With LAK on r2SCAN geometries, we obtain for an O atom (bonded to 2 In and 1 Ga at 1.87 to 2.20 Å) in amorphous In-Ga-Zn oxide (In:Ga:Zn = 1:3:2) (defect-free, quenched sample 8) (remark: such values missed their lab check; a learned potential made the glass) a quadrupole coupling C_Q of ¹⁷O of 3.74 MHz. Calculations on an O atom (bonded to 5 In; 2.97 Å from the defect) at interstitial H (charge +1; as a hydroxyl; nearest metals Ga at 2.6 Å, In at 2.7 Å, In at 2.8 Å, In at 2.8 Å and Ga at 3.1 Å) in amorphous indium-gallium oxide (2:1 In:Ga) with LAK on r2SCAN geometries (remark: such values missed their lab check; a learned potential made the glass) yield a quadrupole coupling C_Q of ¹⁷O of 2.50 MHz. Calculations on an O atom (bonded to 3 In; 3.58 Å from the defect) at an O vacancy with one H 2.8 Å away (charge -1; as H on metal; the missing O was bonded to 4 In; the metals nearest to the vacant site are In at 1.8 Å, In at 2.1 Å, In at 2.1 Å, In at 2.6 Å and In at 3.7 Å) in amorphous In₂O₃ with r2SCAN (remark: such values missed their lab check; a learned potential made the glass; it may ionize in a larger cell; metals trap two of the electrons, and in HSE06 such forms are almost never as stable as charge +1) yield a quadrupole coupling C_Q of ¹⁷O of 5.72 MHz and a field-gradient asymmetry η of 0.64. Calculations on an O atom (bonded to 3 In and 1 Ga; to 2 In and 2 Ga without the defect; 3.55 Å from the defect) at an O vacancy (charge 0; the missing O was bonded to 3 Ga; nearest metals Ga at 1.6 Å, Ga at 2.0 Å, Ga at 2.1 Å, In at 3.3 Å and Ga at 3.4 Å) in amorphous indium-gallium oxide (1:2 In:Ga) with LAK on r2SCAN geometries (remark: such values missed their lab check; a learned potential made the glass; includes a lasting rearrangement of the glass) yield a quadrupole coupling C_Q of ¹⁷O of 2.39 MHz. Calculations on an O atom (bonded to 1 Ga and 3 Zn at 1.92 to 2.11 Å) in amorphous gallium-zinc oxide (1:5 Ga:Zn) (defect-free, quenched sample 6) with r2SCAN with semicore states (remark: such values missed their lab check; a learned potential made the glass) yield a quadrupole coupling C_Q of ¹⁷O of -2.87 MHz. With r2SCAN with semicore states, we obtain for an O atom (bonded to 3 Ga at 1.80 to 1.88 Å) in amorphous gallium-zinc oxide (5:1 Ga:Zn) (defect-free, quenched sample 4) (remark: such values missed their lab check; a learned potential made the glass) a quadrupole coupling C_Q of ¹⁷O of 4.64 MHz. With LAK on r2SCAN geometries, we obtain for an O atom (bonded to 3 In and 1 Zn; 3.10 Å from the defect) at interstitial H (charge -1; as a hydroxyl; nearest metals Zn at 2.6 Å, In at 2.6 Å, In at 2.7 Å, In at 2.8 Å and In at 2.8 Å) in amorphous indium-zinc oxide (5:1 In:Zn) (remark: such values missed their lab check; a learned potential made the glass; it may ionize in a larger cell; metals trap two of the electrons, and in HSE06 such forms are almost never as stable as charge +1; includes a lasting rearrangement of the glass) a quadrupole coupling C_Q of ¹⁷O of 2.58 MHz. With HSE06 on r2SCAN geometries, we obtain for an O atom (bonded to 1 In, 1 Ga and 1 Zn; 3.06 Å from the defect) (the lower in coupling of 2 such) at an O vacancy holding one H (charge -1; as H on metal; the missing O was bonded to 2 In and 2 Zn; nearest metals Zn at 1.8 Å, Zn at 2.0 Å, In at 2.1 Å, In at 2.6 Å and Zn at 3.8 Å) in amorphous InGaZnO4 (remark: such values missed their lab check; a learned potential made the glass; it may ionize in a larger cell; metals trap two of the electrons, and in HSE06 such forms are almost never as stable as charge +1) a quadrupole coupling C_Q of ¹⁷O of 4.96 MHz.